crystal, space group, case, functional, result
Ca2MgHg3O6, No. 12, -, hybrid DFT (HSE06), hole eff. mass (directional harmonic avg.) 1.246 m_0; polycrystalline shear modulus in the Voigt-Reuss-Hill approximation 23.41 GPa; isotropic Young's modulus in the Voigt–Reuss–Hill (VRH) scheme 64.02 GPa; highest zone-center phonon frequency of the computed cell 682.5 cm⁻¹; ΔH_mix relative to MgHgO2 (R-3m) and CaHgO2 (R-3m) 17.31 meV/atom; Poisson's ratio (Voigt–Reuss–Hill average) 0.367
Ni9Al2Si, No. 123, -, DFT (r2SCAN), lattice constant a 3.504 Å; lattice parameter c 10.51 Å; D_calc 7.855 g/cm^3; average nearest-neighbour interatomic distance 2.455 Å; mean Si–neighbor distance (12 nearest neighbors) 2.448 Å
AgHg2AlSe4, I-42m, -, DFT (r2SCAN), average electron effective mass 0.06 m_0
NdTe2, P4/nmm, -, rMS-RPBEl, highest spin moment of any atom 2.948 Bohr magnetons
Sc4GaN5, No. 71, "(010)-oriented surface, slab thickness = 4.5 Å", DFT (PBEsol), ionization energy 3.78 eV
Hf4Ta4GaSi3, No. 3, -, DFT (r2SCAN), mean atomic volume 17.3 Å^3/atom
YNiAu, No. 14, "(001)-oriented surface, slab thickness = 13.7 Å", DFT (PBEsol), electron work function 3.92 eV
antiperovskite Sc3InN, Pm-3m, "P substituting for N, 1 in 8", DFT (r2SCAN), lattice constant a 4.509 Å; average nearest-neighbor distance at the 6-coordinate dopant site 2.410 Å; change in average atomic volume 3.719 %